Computed values

At the PBE0-D3(BJ)//ωB97X-D3(BJ) level, the gas-phase formation of NbBr4Cl and Al(CH3)2Br from NbBr5 and Al(CH3)2Cl via ligand exchange (remark: not checked against measurements) shows an enthalpy change of the reaction at 298 K of 1.2 kJ/mol.